Computed values

α-Al2O3 in R-3c, C on O's site next to C on O's site, charge +2, atom: Al with 4 O at 1.73 to 2.16 Å and 2 C at 2.06 to 2.07 Å, 2.1 Å from the defect by PBEsol ΔSCF on r²SCAN geometries (remark: such values missed their lab check, which had only other elements) → Al 2p XPS chemical shift relative to the defect-free host 0.97 eV
AlN, defect pair of an O-on-N substitution and a Ge-on-Al substitution, charge 0, atom: Al with 1 O at 1.81 Å and 3 N at 1.89 to 1.90 Å, 1.8 Å from the defect by PBEsol ΔSCF on r²SCAN geometries (remark: such values missed their lab check, which had only other elements) → Al 2p XPS chemical shift relative to the defect-free host 0.30 eV
a-Al2O3 on a-SiO2, Al atom (bonded to 4 O at 1.71 to 1.86 Å; 2.3 Å from the defect's centre; 2.8 Å into the amorphous Al2O3 from the interface) at interstitial H (charge +1; 4.0 Å into the amorphous Al2O3 from the interface) in a stack by r²SCAN ΔSCF on HSE06 geometries (remark: atoms' shifts narrowly missed their lab check; one small model of the interface; the frozen core made Al's shifts 12% off in test molecules) → Al 2p core-electron binding energy shift (ΔCEBE), zeroed at the interior average of the amorphous Al2O3 film without the defect 1.40 eV
amorphous Al2O3 on amorphous In3GaZn2O8, Al atom (bonded to 5 O at 1.79 to 1.94 Å; 2.3 Å from the defect's centre; 5.5 Å into the amorphous Al2O3 from the interface) at an O vacancy (charge 0; 4.2 Å into the amorphous Al2O3 from the interface) in a stack by r²SCAN ΔSCF on HSE06 geometries (remark: atoms' shifts narrowly missed their lab check; one small model of the interface; the frozen core made Al's shifts 12% off in test molecules) → Al 2p core-electron binding energy shift (ΔCEBE), zeroed at the interior average of the amorphous Al2O3 film without the defect -0.02 eV
a-Al2O3 on a-InGaZn4O7, Al atom (bonded to 4 O at 1.79 to 2.08 Å and 1 H at 1.79 Å; bonded to the added H; 0.3 Å into the amorphous InGaZn4O7 from the interface) at an O vacancy with added 2 H (charge +2; 1.2 Å into the amorphous Al2O3 from the interface) in a stack by r²SCAN ΔSCF on HSE06 geometries (remark: atoms' shifts narrowly missed their lab check; one small model of the interface; includes a wider rearrangement of the stack; the frozen core made Al's shifts 12% off in test molecules; includes this model's interface dipole) → Al 2p core-electron binding energy shift (ΔCEBE), zeroed at the interior average of the amorphous Al2O3 film without the defect 0.78 eV
TiN(001)/a-Al2O3/TiN(001) stack with 5.2 extra O atoms per nm², Al atom (bonded to 5 O at 1.76 to 2.00 Å; 2.2 Å from the defect's centre; 4.0 Å into the amorphous Al2O3 from the electrode's outer plane) at an O vacancy (3.9 Å into the amorphous Al2O3 from the electrode's outer plane) in a stack by LAK ΔSCF on r²SCAN geometries (remark: atoms' shifts narrowly missed their lab check; one small model of the interface; the stack has a lower, rebuilt form; the frozen core made Al's shifts 12% off in test molecules) → Al 2p chemical shift relative to the same atom in the absence of the defect 0.35 eV